Task: estimate the RPBE//r²SCAN+rVV10 result for the reaction N-AlMe(OiPr)* + NH3 → N-Al(NH2)(OiPr)* + CH4 (co-reactant's ligand exchange; following N-H* + AlMe2(OiPr) → N-AlMe(OiPr)* + CH4; the grafted Al is bonded to one N and two NH2 of the surface) on β-Si3N4(0001) with 6.0 NH2 and 6.0 NH per nm² (1.50 nm² cell) (remark: r2SCAN+rVV10 missed its lab check on barriers; a lower path may exist).
Answer: highest minimum-to-saddle barrier 1.22 eV and reverse reaction barrier, largest minimum-to-saddle-point rise 2.11 eV

Task: estimate the RPBE//r²SCAN+rVV10 result for the etch step (*Si)3SiBr + H2O(g) + H2O(g) → (*Si)3Si(OH) + HBr(g) + H2O(g) (H2O replacing Br, with a second H2O as the proton's relay) on Si(111), with one Br on each top Si atom (1.15 nm² cell) (remark: r2SCAN+rVV10 missed its lab check on barriers).
Answer: energy barrier from the adsorbed reactants to the transition state 2.33 eV, transition-state energy relative to the separated reactants 2.24 eV and reverse barrier from the adsorbed products 2.44 eV

Q: What does r²SCAN+rVV10 give for the etch step (*Ge)2(*GeBr)GeBr + Br(g) → Ge-Br-Ge, with the radical bridging the two atoms whose bond has parted (Br• breaking the Ge-Ge dimer bond) on Ge(100)-(2×1) slab fully Br-capped at the dimers, one Br per dimer atom (periodic surface cell, 1.28 nm² in area) (remark: this method missed its lab check on barriers; a barrierless path may exist; semilocal DFT tends to lower or remove radicals' barriers; the saddle may be that of another motion)?
A: The Ea from the initial state of the path is 0.09 eV, the energy barrier for the back reaction is 0.61 eV and the largest cumulative energy rise between any state and a later one on the reaction pathway is 0.09 eV.

Task: estimate the RPBE//r²SCAN+rVV10 result for the etch step *HfF + HF(g) → *HfF-F + H (on 1 O), where F is shared with Hf (HF splitting its H-F bond; once the site has reacted with 1 HF) on bare amorphous HfO2 (1.19 nm² cell) (remark: not checked against measurements; one patch of a glass that a learned potential made).
Answer: intrinsic activation energy (relative to the adsorbed reactant) 0.60 eV, transition-state energy relative to the separated reactants 0.44 eV and energy barrier for the back reaction 0.16 eV

Task: estimate the RPBE//r²SCAN+rVV10 result for the reaction O-H* + Ni(iPr-amd)2 → O-Ni(iPr-amd)* + HiPr-amd (first ligand exchange; iPr-amd = N,N'-diisopropylacetamidinato) on hydroxylated α-Al2O3(0001), with 15.3 bridging OH per nm² (1.37 nm² cell) (remark: r2SCAN+rVV10 missed its lab check on barriers; a higher saddle may lie on the way; a spin crossing wasn't calculated; crowded by its periodic images).
Answer: activation barrier from the adsorbed state 1.62 eV, transition-state energy relative to the separated reactants 2.71 eV and reverse barrier from the adsorbed products 0.76 eV

Q: What does ωB97M-V//r²SCAN+rVV10 give for the ligand transfer F* + SnCl4 → Cl* + SnFCl3, which hands Cl to a top Al atom (originally bonded to 6 F) on α-AlF3(01-12), six-coordinated site (periodic surface cell, 1.92 nm² in area) (remark: r2SCAN+rVV10 missed its lab check on barriers; a higher saddle may lie on the way; a lower path may exist; the saddle may be that of another motion)?
A: The intrinsic activation energy (relative to the adsorbed reactant) is 1.21 eV, the transition-state energy relative to the separated reactants is -0.16 eV, the reverse barrier from the adsorbed products is 1.16 eV and the overall activation energy with desorption included, taken as the largest climb from any state to a later one is 2.04 eV.

Task: estimate the RPBE//r²SCAN+rVV10 result for the reaction Si-O-H* + Ti(OMe)4 → Si-O-Ti(OMe)3* + MeOH (next cycle's ligand exchange; following O-H* + SiCl4 → O-SiCl3* + HCl and then O-SiCl3* + H2O → O-SiCl2(OH)* + HCl and then O-SiCl2(OH)* + H2O → O-SiCl(OH)2* + HCl and then O-SiCl(OH)2* + H2O → O-Si(OH)3* + HCl; the grafted Si is bonded to one O of the surface) on α-cristobalite SiO2(101) with 4.9 single silanols per nm² (1.63 nm² cell) (remark: r2SCAN+rVV10 missed its lab check on barriers).
Answer: Ea (from the adsorbed state) 0.46 eV, transition-state energy relative to the separated reactants 0.60 eV, reverse barrier from the adsorbed products 0.45 eV and effective barrier with desorption included (largest climb from any state to a later one along the reaction path) 0.60 eV

Task: estimate the HSE06-D3(BJ)//r²SCAN+rVV10 with a ωB97M-V cluster correction result for the reaction O-H* + ZnEt2 → O-ZnEt* + C2H6 (first ligand exchange) on 4H-SiC(0001), with one OH on each top Si atom (0.98 nm² cell) (remark: r2SCAN+rVV10 missed its lab check on barriers; on the hexagonally stacked one of this polytype's two terraces).
Answer: Ea (from the adsorbed state) 0.66 eV, transition-state energy relative to the separated reactants 0.12 eV, reverse barrier from the adsorbed products 2.21 eV and effective barrier with desorption included (largest climb from any state to a later one along the reaction path) 0.66 eV

Q: What does rev-vdW-DF2 on r²SCAN+rVV10 geometries give for the reaction Ga-O + NH3 → Ga-NH2 + H-O of one molecule with one Ga-O bond in amorphous InGaZnO4 (at one 1.85 Å bond picked for a low product, with the attacked Ga bonded to 5 O, and the leaving O to 1 Ga and 2 In at angles of 97° and 150° to the bond) (remark: barely checked against measurements; a learned potential made the glass; other bonds change too; probably about 0.2 eV too low, to judge by coupled cluster on molecules; the search is unsure in glasses with a metal; includes the molecule's move from another atom, where it may react more easily; the attacked bond doesn't fully break)?
A: The reaction barrier measured from the molecule's most stable state beside the bond is 1.46 eV.

Task: estimate the ωB97M-V//r²SCAN+rVV10 result for the reaction O-H* + O-TaCl4* → (O)2TaCl3* + HCl (later ligand exchange; following O-H* + TaCl5 → O-TaCl4* + HCl; the grafted Ta is bonded to one O of the surface; one surface proton has also moved) on a-Ta2O5 with 4.7 OH/nm² (slab model with a 1.27 nm² lateral cell) (remark: r2SCAN+rVV10 missed its lab check on barriers; may be largely strain; one patch of a glass that a learned potential made).
Answer: E_act 0.81 eV and reverse barrier from the adsorbed products 0.36 eV

Task: estimate the RPBE//r²SCAN+rVV10 result for the ligand transfer F* + HBr → Br* + HF, which hands Br to a top Hf atom (originally bonded to 6 F) on HfF4(100) (periodic surface cell, 1.52 nm² in area) (remark: r2SCAN+rVV10 missed its lab check on barriers; a lower path may exist).
Answer: intrinsic activation energy (relative to the adsorbed reactant) 0.32 eV, transition-state energy relative to the separated reactants 0.53 eV and reverse barrier from the adsorbed products 0.08 eV

Q: What does RPBE//r²SCAN+rVV10 give for the etch step (*As)(*Cl)GaCl2 → the surface without it + GaCl3(g) (GaCl3 leaving; once the site has reacted with 3 Cl2) on clean In0.5Ga0.5As(110) slab (periodic surface cell, 1.46 nm² in area) (remark: not checked against measurements; no saddle was found; the alloy is an ordered stand-in)?
A: The E_act is -0.02 eV.

Task: estimate the rev-vdW-DF2//r²SCAN+rVV10 result for the etch step *TaOCl + *Cl → TaOCl2(g) (the Ta is an adatom, and takes Cl from the terrace) on Ta(110) + 4.9 Cl nm⁻² (terrace) (periodic surface cell, 1.23 nm² in area) (remark: not checked against measurements).
Answer: E_act 0.48 eV and reverse barrier from an intermediate 0.24 eV

Task: estimate the HSE06-D3(BJ)//r²SCAN+rVV10 result for the reaction Si2H6(g) → SiH3* + SiH3* (dissociative adsorption; SiH3 goes to the Ga atom and SiH3 to the As atom) at two bonded surface atoms (bare Ga and bare As) on adsorbate-free GaAs(111)A in its (2×2) phase (slab model with a 1.66 nm² lateral cell) (remark: r2SCAN+rVV10 missed its lab check on barriers).
Answer: activation barrier from the adsorbed state 1.58 eV, transition-state energy relative to the separated reactants 0.99 eV, activation energy for the back reaction 1.56 eV and max(Ej − Ei) over all states i and later states j of the reaction path 1.58 eV

Task: estimate the RPBE//r²SCAN+rVV10 result for the reaction O-H* + Ti(C5Me5)(OMe)3 → O-Ti(OMe)3* + C5Me5H (first ligand exchange) on hydroxylated anatase TiO2(001) (4.7 terminal OH nm⁻²) (slab model with a 1.28 nm² lateral cell) (remark: r2SCAN+rVV10 missed its lab check on barriers; a barrierless path may exist; a lower path may exist).
Answer: activation barrier from the adsorbed state 1.98 eV, transition-state energy relative to the separated reactants 2.07 eV, reverse barrier from the adsorbed products 0.48 eV and overall reaction barrier, maximum energy rise from any state to a subsequent state, including product desorption 2.07 eV

Q: What does RPBE//r²SCAN+rVV10 give for the reaction C2H5* + H* → C2H6(g) (recombinative desorption) at the two atoms of one dimer (Ga-C2H5 and P-H) on otherwise adsorbate-free GaP(001)-2×4 with cation–anion mixed dimers (simulation box cross-sectional area: 2.36 nm2) (remark: r2SCAN+rVV10 missed its lab check on barriers; a higher saddle may lie on the way; the surface rearranged as it relaxed)?
A: The barrier height ΔE‡ is 1.56 eV and the reverse barrier from the adsorbed products is 1.75 eV.

Q: What does HSE06-D3(BJ)//r²SCAN+rVV10 give for the reaction F* + H* → HF(g) (recombinative desorption) at neighbouring atoms of two dimers in one row (Si-F and Ge-H) on otherwise clean Si(001)-2×1 (simulation box cross-sectional area: 2.36 nm2) (remark: r2SCAN+rVV10 missed its lab check on barriers; the reference surface relaxed to a lower form)?
A: The barrier height ΔE‡ is 2.50 eV, the reverse barrier from the adsorbed products is 0.24 eV and the effective barrier with desorption included (largest climb from any state to a later one along the reaction path) is 2.50 eV.

Q: What does r²SCAN on r²SCAN+rVV10 geometries give for the reaction Si-H + H2S → Si-SH + H2 of one molecule with one Si-H bond in amorphous H12Si108 (a-Si:H, 10 at.% H) (bond length 1.5 Å at one typical site, Si under attack bonded to 1 H and 3 Si, leaving H to 1 Si) (remark: barely checked against measurements; a learned potential made the glass; other bonds change too; probably about 0.2 eV too low, to judge by coupled cluster on molecules; includes the molecule's move from another atom, where it may react more easily)?
A: The reaction barrier measured from the molecule's most stable state beside the bond is 2.21 eV.

Q: What does HSE06-D3(BJ)//r²SCAN+rVV10 give for the reaction O-In(NMe2)2* + H2O → O-In(NMe2)(OH)* + HNMe2 (co-reactant's ligand exchange; following O-H* + In(NMe2)3 → O-In(NMe2)2* + HNMe2; the grafted In is bonded to one O and one OH of the surface) on rutile SnO2(110), hydroxylated with 4.7 terminal OH/nm² and 4.7 bridging OH/nm² (slab model with a 1.29 nm² lateral cell) (remark: r2SCAN+rVV10 missed its lab check on barriers; sensitive to the slab's thickness; the starting fragment isn't quite the equation's)?
A: The activation barrier from the adsorbed state is 0.49 eV, the transition-state energy relative to the separated reactants is -0.39 eV, the reverse barrier from the adsorbed products is 0.60 eV and the overall reaction barrier, maximum energy rise from any state to a subsequent state, including product desorption is 0.80 eV.

Q: What does ωB97M-V//r²SCAN+rVV10 give for the reaction N-AlMe2* + NH2 → N-AlMe(NH2)* + Me (ligand's substitution by a radical; following N-H* + AlMe3 → N-AlMe2* + CH4; the grafted Al is bonded to one N and one NH2 of the surface) on AlN(10-10) surface terminated by one NH2 per top-layer Al and one H per top-layer N (slab model with a 0.93 nm² lateral cell) (remark: not checked against measurements)?
A: The activation barrier from the adsorbed state is 1.07 eV, the transition-state energy relative to the separated reactants is 0.74 eV and the reverse barrier from the adsorbed products is 2.16 eV.

Q: What does PBE0-D3(BJ) on r²SCAN+rVV10 geometries give for the reaction Si-N + CH3OH → Si-OCH3 + H-N of one molecule with one Si-N bond in amorphous Si2N2O (at one 1.73 Å bond picked for a low transition state, with the attacked Si bonded to 1 O and 3 N, and the leaving N to 3 Si at angles of 93° and 156° to the bond) (remark: barely checked against measurements; a learned potential made the glass; other bonds change too; probably about 0.2 eV too low, to judge by coupled cluster on molecules; includes the molecule's move from another atom, where it may react more easily; the attacked bond doesn't fully break; a higher saddle may lie on the way)?
A: The reaction barrier measured from the molecule's most stable state beside the bond is 0.99 eV.

Task: estimate the rev-vdW-DF2//r²SCAN+rVV10 result for the reaction O-H* + ZnEt2 → O-ZnEt* + C2H6 (first ligand exchange) on hydroxylated bixbyite Y2O3(111) with 3.1×10¹⁴ cm⁻² bridging OH groups (slab model with a 1.94 nm² lateral cell) (remark: r2SCAN+rVV10 missed its lab check on barriers).
Answer: activation barrier from the adsorbed state 0.93 eV, transition-state energy relative to the separated reactants -0.10 eV, reverse barrier from the adsorbed products 1.13 eV and overall reaction barrier, maximum energy rise from any state to a subsequent state, including product desorption 0.93 eV

Task: estimate the RPBE//r²SCAN+rVV10 result for the ligand transfer O* + BF3 → O-BF2* + F*, which hands F to a top Zn atom (originally bonded to 3 O) on clean w-ZnO(10-10) (periodic surface cell, 1.34 nm² in area) (remark: not checked against measurements; a higher saddle may lie on the way).
Answer: intrinsic activation energy (relative to the adsorbed reactant) 0.37 eV

Task: estimate the RPBE//r²SCAN+rVV10 result for the etch step SF6(g) → 2 F (each on 1 Ru) + SF4 (near the surface, with no covalent bond to it) (SF6 breaking its S-F bond) on clean RuO2(110) slab (periodic surface cell, 1.18 nm² in area) (remark: not checked against measurements; its electronic state is in doubt; r2SCAN+rVV10's magnetism here may be an artefact).
Answer: intrinsic activation energy (relative to the adsorbed reactant) 0.22 eV, transition-state energy relative to the separated reactants 0.59 eV, energy barrier for the back reaction 1.93 eV and largest cumulative energy rise between any state and a later one on the reaction pathway 0.59 eV

Q: What does HSE06-D3(BJ)//r²SCAN+rVV10 give for the ligand transfer F* + TiCl4 → Cl* + TiFCl3, which hands Cl to a top Sc atom (originally bonded to 6 F) on sixfold-coordinated site on ScF3(100) (periodic surface cell, 1.62 nm² in area) (remark: r2SCAN+rVV10 missed its lab check on barriers; a higher saddle may lie on the way; a lower path may exist)?
A: The intrinsic activation energy (relative to the adsorbed reactant) is 0.74 eV, the transition-state energy relative to the separated reactants is -0.87 eV and the reverse barrier from the adsorbed products is 0.03 eV.

Q: What does rev-vdW-DF2//r²SCAN+rVV10 give for the reaction N2H4 → NH2* + NH2* (dissociative adsorption) on clean Al(111) (slab model with a 1.10 nm² lateral cell) (remark: r2SCAN+rVV10 missed its lab check on barriers; a structure isn't fully relaxed)?
A: The activation barrier from the adsorbed state is 0.41 eV, the transition-state energy relative to the separated reactants is -0.44 eV and the activation energy for the back reaction is 1.91 eV.

Q: What does r²SCAN+rVV10 give for the etch step CH3Cl(g) → CH3 (on 3 Ti) + Cl (on 3 Ti) (CH3Cl breaking its C-Cl bond) on bare TiN(111), ending in Ti (0.93 nm² cell) (remark: not checked against measurements; no saddle was found; r2SCAN+rVV10's magnetism here may be an artefact)?
A: The Ea from the initial state of the path is 0.00 eV.

Task: estimate the rev-vdW-DF2//r²SCAN+rVV10 result for the ligand transfer F* + CCl4 → Cl* + CFCl3, which hands Cl to a top Zr atom (originally bonded to 5 F and 3 O) on fluorinated (-111) facet of m-ZrO2 carrying 18.0 F per square nanometre (periodic surface cell, 1.33 nm² in area) (remark: r2SCAN+rVV10 missed its lab check on barriers; the saddle may be that of another motion; the starting site has a lower form; the surface is metastable, as it has a lower form).
Answer: intrinsic activation energy (relative to the adsorbed reactant) 0.97 eV, transition-state energy relative to the separated reactants 0.62 eV and reverse barrier from an intermediate 0.36 eV

Task: estimate the HSE06-D3(BJ)//r²SCAN+rVV10 result for the etch step CF4(g) → CF3 (on 1 P) + F (on 1 In) (CF4 breaking its C-F bond) on clean InP(110) slab (periodic surface cell, 1.47 nm² in area) (remark: not checked against measurements).
Answer: intrinsic activation energy (relative to the adsorbed reactant) 2.84 eV, transition-state energy relative to the separated reactants 2.65 eV, energy barrier for the back reaction 2.99 eV and largest cumulative energy rise between any state and a later one on the reaction pathway 2.84 eV

Task: estimate the HSE06-D3(BJ)//r²SCAN+rVV10 result for the ligand transfer F* + TiCl4 → Cl* + TiFCl3, which hands Cl to a top Ca atom (originally bonded to 7 F) on CaF2(111) (periodic surface cell, 1.52 nm² in area) (remark: r2SCAN+rVV10 missed its lab check on barriers; a higher saddle may lie on the way).
Answer: intrinsic activation energy (relative to the adsorbed reactant) 0.64 eV, transition-state energy relative to the separated reactants -0.66 eV and reverse barrier from the adsorbed products 1.03 eV

Q: What does r²SCAN+rVV10 give for the reaction Ge-Ge + H2S → Ge-SH + H-Ge of one molecule with one Ge-Ge bond in glassy GeSe (average of 3 typical bonds) (remark: barely checked against measurements; a learned potential made the glass; probably about 0.2 eV too low, to judge by coupled cluster on molecules; many such bonds gave no path; at some sites the attacked bond doesn't fully break; at some sites it includes the molecule's move from another atom, where it may react more easily)?
A: The reaction barrier measured from the molecule's most stable state beside the bond is 0.71 eV.

Q: What does ωB97M-V//r²SCAN+rVV10 give for the ligand transfer F* + SiFCl3 → Cl* + SiF2Cl2, which hands Cl to a top Li atom (originally bonded to 5 F) on LiF(100) (periodic surface cell, 1.18 nm² in area) (remark: r2SCAN+rVV10 missed its lab check on barriers; a lower path may exist; the saddle may be that of another motion)?
A: The intrinsic activation energy (relative to the adsorbed reactant) is 0.86 eV, the transition-state energy relative to the separated reactants is 0.45 eV, the reverse barrier from the adsorbed products is 1.02 eV and the overall activation energy with desorption included, taken as the largest climb from any state to a later one is 0.86 eV.